DFT results

compound	method	remark	result
molybdenum phosphide (101̄1) [P6̄m2]/LaOS (111) [Cmce]	r2SCAN+rVV10	this method failed a lab check: work of separation	interfacial work of separation 1.52 J/m^2
Hf₃Ge₂ (100) [P4/mbm]/GeAsSe (001) [Pnna]	r2SCAN+rVV10	this method failed a lab check: work of separation	interfacial work of separation 2.14 J/m^2
silver aluminum selenide (101) [I4̄2d]/lanthanum niobate (221̄) [C2/c] heterostructure	r2SCAN+rVV10 with HSE06 band edges	-	valence band offset Ev(AgAlSe₂) − Ev(LaNbO₄) 2.23 eV; conduction band offset Ec(AgAlSe₂) − Ec(LaNbO₄) -0.71 eV
pentaniobium trisilicide/silicon (001) Schottky contact, with interfacial Ge	r2SCAN	-	γ_int 1.55 J/m^2
tantalum pentoxide (110) [C2/c]/strontium titanate (100) [Pm3̄m]	r2SCAN+rVV10	-	interfacial work of separation 1.75 J/m^2; closest atomic contact across the interface 1.78 Å; dipole-induced potential shift at the interface 0.10 eV
zirconium monosilicide/O-terminated diamond (001) Schottky contact	r2SCAN	-	γ_int -3.87 J/m^2
lithium arsenide (0001) [P6₃/mmc] with a nickel (111) [Fm3̄m] overlayer	r2SCAN+rVV10 with HSE06 band edges	this method failed a lab check: a barrier's change between two metals on one substrate	Schottky barrier to the conduction band -0.33 eV; Schottky barrier to the valence band 1.42 eV
largely disordered RuZr deposited on amorphous hafnium oxide	r2SCAN	a learned potential made the glass	work function of the metal surface exposed by separating the interface 3.387 eV; unrelaxed work of adhesion 4.176 J/m^2
aluminum arsenide (110) [F4̄3m]/holmium nitride (100) [Fm3̄m]	r2SCAN+rVV10	-	interfacial work of separation 0.89 J/m^2; closest atomic contact across the interface 1.93 Å; dipole-induced potential shift at the interface 2.12 eV
crystalline NbRu deposited on amorphous zirconia, interfacial oxygen 4.5 nm⁻²	r2SCAN	a learned potential made the glass; this method failed its lab check	gate electrode EWF 4.228 eV
ScIr2 on AlSb(001)	r2SCAN	-	γ_int 0.41 J/m^2
molybdenum trioxide (100) [Pnma]/holmium oxide (100) [Ia3̄]	r2SCAN+rVV10	-	interfacial work of separation 1.19 J/m^2; closest atomic contact across the interface 1.78 Å; dipole-induced potential shift at the interface 1.88 eV
P63/mmc La(0001) on P2/c YTaO4(001)	r2SCAN+rVV10	-	closest atomic contact across the interface 2.32 Å; dipole-induced potential shift at the interface -0.25 eV
tin telluride (100) [Fm3̄m]/indium phosphide (110) [F4̄3m]	r2SCAN+rVV10	-	interfacial work of separation 0.50 J/m^2; closest atomic contact across the interface 2.65 Å; dipole-induced potential shift at the interface -0.18 eV
Cu on Ge(110)	r2SCAN	-	γ_int 0.97 J/m^2
iridium oxide (110) (rutile structure) covered by antimony (0001)	r2SCAN+rVV10	-	equilibrium interfacial distance d0 1.32 Å
vanadium nitride (100) [Fm3̄m]/silver orthosilicate (111) [P4₂/n]	r2SCAN+rVV10	this method failed a lab check: work of separation	interfacial work of separation 1.41 J/m^2
yttrium fluoride (010) [Pnma]/copper zinc germanium sulfide (110) [I4̄2m] heterostructure	r2SCAN+rVV10 with HSE06 band edges	-	valence band offset Ev(YF₃) − Ev(Cu₂ZnGeS₄) -4.97 eV; conduction band offset Ec(YF₃) − Ec(Cu₂ZnGeS₄) 3.68 eV
Fddd Ag2SO4(011) on Fd-3m ZnCr2O4(110)	r2SCAN+rVV10 with HSE06 band edges	-	valence band offset Ev(Ag₂SO₄) − Ev(ZnCr₂O₄) -0.73 eV; conduction band offset Ec(Ag₂SO₄) − Ec(ZnCr₂O₄) -1.82 eV
crystalline Ta₃Ir deposited on amorphous hafnium silicate, interfacial oxygen 7 nm⁻²	r2SCAN with HSE06 band edges	a learned potential made the glass; doubtful	Schottky barrier to the valence band 4.141 eV
Pmc21 InGaN2(100) [wurtzite (11-20)] on F-43m SiGe(110)	r2SCAN+rVV10 with HSE06 band edges	-	valence band offset Ev(InGaN₂) − Ev(SiGe) -1.31 eV; conduction band offset Ec(InGaN₂) − Ec(SiGe) -0.73 eV
indium phosphide (100) [F4̄3m]/zinc tin phosphide (100) [I4̄2d] heterostructure, fit 3	r2SCAN+rVV10 with dielectric-dependent hybrid r2SCAN band edges	not checked against measurements	valence band offset Ev(InP) − Ev(ZnSnP₂) -0.18 eV; conduction band offset Ec(InP) − Ec(ZnSnP₂) -0.42 eV
gold/AlGaN₂ (101̄0) Schottky contact	r2SCAN with HSE06 band edges	this method failed its lab check	Schottky barrier to the conduction band 2.21 eV; Schottky barrier to the valence band 1.98 eV
tungsten monoboride/O-terminated diamond (001) Schottky contact	r2SCAN with HSE06 band edges	this method failed its lab check	Schottky barrier to the conduction band 3.97 eV; Schottky barrier to the valence band 1.33 eV
HfW₂/3C-SiC (110) Schottky contact	r2SCAN	-	γ_int 1.82 J/m^2
lead selenide (110) [Fm3̄m]/yttrium scandate (100) [Pnma]	r2SCAN+rVV10	-	interfacial work of separation 0.73 J/m^2; closest atomic contact across the interface 2.33 Å; dipole-induced potential shift at the interface 0.30 eV
amorphous Ta0.9Al0.1O2.4 on Ge	r2SCAN	a learned potential made the glass; this method failed its lab check	insulator density 6.533 g/cm3; optical dielectric constant of the insulator 3.785
silicon diselenide (010) [Ibam]/PZT 50/50 (110) [I4mm] [perovskite (100)] heterostructure	r2SCAN+rVV10 with HSE06 band edges	-	valence band offset Ev(SiSe₂) − Ev(Pb₂ZrTiO₆) -1.09 eV
amorphous B₀.₇Ca₀.₃O₁.₃₅/4H-SiC heterojunction	r2SCAN	a learned potential made the glass	insulator density 2.065 g/cm3; optical dielectric constant of the insulator 2.259
niobium (110) [Im3̄m]/ThNiSn (110) [F4̄3m]	r2SCAN+rVV10	-	closest atomic contact across the interface 2.58 Å; dipole-induced potential shift at the interface 1.30 eV
alumina (0001) (corundum structure) covered by thallium (0001)	r2SCAN+rVV10 with HSE06 band edges	-	Schottky barrier to the conduction band 4.89 eV
amorphous Si₀.₆Nb₀.₄O₂.₂/gallium nitride heterojunction	dielectric-dependent PBE0	a learned potential made the glass	calculated dielectric film band gap (Eg) 6.666 eV